First-principles data

1. Sc4In2O (I4/mmm), (001) surface, 7.5 Å film: DFT (r2SCAN) average nearest-neighbor distance 2.468 Å, slab thickness between the outermost nuclei 4.657 Å, min. internuclear distance 2.164 Å
2. orthorhombic CaScAsO (Pmma), neutral As on the Sc site, 32-atom cell, from the pure elements: r2SCAN+D3(BJ) E_f 5.5 eV
3. tetragonal Nb7Ru (I4/mmm), neutral vacant Nb site (site 1 of 3), 32-atom cell, Nb-rich: DFT (r2SCAN) E_f 2.4 eV
4. triclinic Zn6S2TeSe3 (P1): PET-MAD-S 1.6 (machine-learned potential) arithmetic mean of the Voigt and Reuss shear moduli 30.00 GPa, polycrystalline Young's modulus (Hill) 77.47 GPa, highest Γ-point phonon frequency of the simulation cell 302.6 cm⁻¹, E_mix (ref. Zn3SSe2 and Zn3STe2, both Cc) 8.438 meV per atom, Poisson's ratio (Voigt–Reuss–Hill average) 0.291, polycrystalline longitudinal sound velocity 4.493 km s⁻¹
5. monoclinic Zr4Co3NiSi4 (Pm): DFT (r2SCAN) formation energy from the elements -0.9 eV/atom
6. cubic Ba2FeNbO6 (barium ferroniobate) (Fm-3m): DFT-PBEsol (remark: not the ground state) calculated band gap E_g 0.0 eV
7. orthorhombic YTaN2 (Pnma): DFT-PBEsol formation energy from the elements -1.6 eV/atom
8. trigonal Ca2Pd4InSn (P-3m1), (10-10)-oriented surface, 7.9 Å film: hybrid DFT (HSE06) (remark: doubtful) DOS near E_F (about ±0.2 eV) 0.399 states/eV per atom
9. rhombohedral BaIr2RhGa4 (R-3m), substitutional Pt on the Ir site, 1 in 8: DFT-PBEsol DOS near E_F (about ±0.4 eV) 0.417 states/eV per atom
10. trigonal Sb4Te3SeBr4 (P3m1): r2SCAN+D3(BJ) formation energy from the elements -0.5 eV/atom
11. NbSb13Te21 (R3): r2SCAN+rVV10 maximum spin magnetic moment on a single atom 1.533 μ_B
12. cubic Ca4MgAu (F-43m), substitutional Li on the Mg site, 1 in 4: BEEF-vdW DOS near E_F (about ±0.4 eV) 0.944 states/eV per atom
13. tetragonal LaScTiIr2 (I-4m2), substitutional Lu on the Sc site, 1 in 5: DFT (r2SCAN) ΔE_sub 0.4 eV
14. trigonal ordered Si0.5Sn0.5 (P-3m1), (10-10)-oriented surface, 3.7 Å film, hydrogen-capped: DFT-PBEsol calculated band gap E_g 1.5 eV
15. cubic W3Ag (Pm-3m), substitutional vanadium on the W site, 1 in 24: DFT (r2SCAN) cell parameter a 3.984 Å, average of the 12 shortest interatomic distances from the doping site 2.807 Å, relative change in volume per atom -0.381 %
16. IrB (Pnma), (010) surface, 3.8 Å film: hybrid DFT (HSE06) DOS near E_F (about ±0.4 eV) 0.190 states/eV per atom
17. Mn5Rh (P-62m), (10-10) surface, 15.1 Å film: WC (remark: doubtful: it includes the strain energy of another functional's geometry) E_surf 3.5 J/m^2
18. cubic InNiSb (F-43m), neutral Sb on the Ni site, 24-atom cell: SG4 (remark: doubtful) DOS near E_F (about ±0.4 eV) 0.449 states/eV per atom
19. rhombohedral PbSnTe2 (R3m), (11-20)-oriented surface, 4.4 Å film: DFT (r2SCAN) ionization potential 5.0 eV
20. MnCoZn2 (P4mm): DFT (r2SCAN) DOS near E_F (about ±0.4 eV) 0.506 states/eV per atom, spin polarization around the Fermi energy -22.76 %, maximum spin magnetic moment on a single atom 3.824 μ_B
21. orthorhombic MgZnSnO4 (Imma): TPSS (remark: doubtful: it includes the strain energy of another functional's geometry) formation energy from the elements -2.0 eV/atom
22. orthorhombic ordered Mg0.5Zn0.5Se (Pmn2_1), (100)-oriented surface, 10.2 Å film: vdW-DF-cx ionization potential 5.9 eV
23. Cu3Au-type Pt3In, (111)-oriented surface, 6.9 Å film: DFT-PBEsol workfunction 5.1 eV
24. IrRh2Ni2Al5 (R3m): N12 DOS near E_F (about ±0.2 eV) 0.425 states/eV per atom